Computed values

Formula  Space group  System  Method  Remark  EA [eV]
Sn4S7Se  Cm  2D sheet, 1L  PBE+D3  doubtful  5.42
Al2B3P5  Cm  (010) slab, film thickness 3.4 Å  PBEsol  -  4.22
HfO2  -  (001)-oriented slab, about 8 Å thick, with tungsten in place of the outermost hafnium  RPBE  -  3.36
In2SeS  R3m  2D sheet, 1L  r²SCAN+rVV10  doubtful  4.24
Zn2SSe  P3m1  (11-20) slab, film thickness 3.9 Å  LDA  -  3.11
Sb2Se2Te  R3m  2D sheet, 3-layer stack  LDA  doubtful  5.58
GeSiO4  I41md  (110) surface, 4.3 Å film  LDA  -  5.85
Sc4Se3Te3  -  neutral antisite Se on the Te sublattice (3-fold site) in a sheet, cell size N_atoms = 20  PBE  -  4.79
Hf2TiSnS8  P2/m  2D sheet, 2-layer stack  PBE+D3(BJ)  -  5.86
Sc2GaAlN4  P4/mmm  (110) slab, film thickness 10.8 Å  PBE  -  3.30
TiCl3  -  sheet  PBE  -  5.16
CdI2-type HfSe2  -  2D sheet, 4-layer stack  r²SCAN  -  5.08
Cs3BrI2  P4/mmm  (110) slab, film thickness 12.5 Å  LDA  -  1.78
CdPbSTe  R3m  (11-20) surface, 8.4 Å film  TPSS  -  3.56
BaNa2S2  P-3m1  (11-20) slab, film thickness 6.8 Å  r²SCAN  -  1.84
corundum-type In2S3  -  (10-11) slab, film thickness 8.2 Å  r²SCAN  -  5.23